Simulation summary

## Cd1 Cu3 Mn1 O6 Sb1 in C2, no. 5, start: HSE06
DFT (HSE06) results
energy gap Eg of the HSE06 starting point for one-shot GW: 1.82 eV

## Ge2 O6 Tc1 in P-31m, no. 162, start: HSE06
DFT (HSE06) results
energy gap Eg of the HSE06 starting point for one-shot GW: 2.75 eV

## Ag2 C1 F6 O2 Ru1 in P-1, no. 2, start: HSE06
DFT (HSE06) results
energy gap Eg of the HSE06 starting point for one-shot GW: 2.34 eV

## K1 Mo1 O2 in R-3m, no. 166, start: HSE06
DFT (HSE06) results
energy gap Eg of the HSE06 starting point for one-shot GW: 3.05 eV

## In1 Mg1 Mo1 O4 in Imma, no. 74, start: HSE06
DFT (HSE06) results
energy gap Eg of the HSE06 starting point for one-shot GW: 1.50 eV

## Fe1 Mo3 O6 in R3, no. 146, start: HSE06
DFT (HSE06) results
energy gap Eg of the HSE06 starting point for one-shot GW: 1.69 eV

## Y2FeMoO6 in R3, start: HSE06
DFT (HSE06) results
energy gap Eg of the HSE06 starting point for one-shot GW: 1.84 eV

## Cu1 Ge1 Li1 Mn1 O4 in I-4, no. 82, start: HSE06
DFT (HSE06) results
energy gap Eg of the HSE06 starting point for one-shot GW: 1.81 eV

## Fe1 O10 Sc1 Zn7 in R3m, no. 160, start: HSE06
DFT (HSE06) results
energy gap Eg of the HSE06 starting point for one-shot GW: 2.82 eV

## Ge2 S6 V3 in R-3, no. 148, start: HSE06
DFT (HSE06) results
energy gap Eg of the HSE06 starting point for one-shot GW: 2.37 eV

## Ca3 Nb1 O6 in P21, no. 4, start: HSE06
DFT (HSE06) results
energy gap Eg of the HSE06 starting point for one-shot GW: 2.20 eV

## Cu2 In2 Mn1 O6 Zn1 in Pm, no. 6, start: HSE06
DFT (HSE06) results
energy gap Eg of the HSE06 starting point for one-shot GW: 1.75 eV

## Cu3 Mn2 O6 Sb1 in C2/m, no. 12, start: HSE06
DFT (HSE06) results
energy gap Eg of the HSE06 starting point for one-shot GW: 2.09 eV

## Cu2O3 in R-3c
DFT (HSE06) results
energy gap Eg of the HSE06 starting point for one-shot GW: 2.10 eV

## Fe2 Mg6 Ni3 O12 in C2, no. 5, start: HSE06
DFT (HSE06) results
energy gap Eg of the HSE06 starting point for one-shot GW: 3.21 eV

## As2 Cu2 Mn1 O8 Zn1 in P1, no. 1
DFT (HSE06) results
energy gap Eg of the HSE06 starting point for one-shot GW: 1.73 eV

## F6 Mg1 Mn2 in P42/mnm, no. 136, start: HSE06
DFT (HSE06) results
energy gap Eg of the HSE06 starting point for one-shot GW: 5.16 eV

## Cd2 Cu1 O3 in Immm, no. 71, start: HSE06
DFT (HSE06) results
energy gap Eg of the HSE06 starting point for one-shot GW: 1.19 eV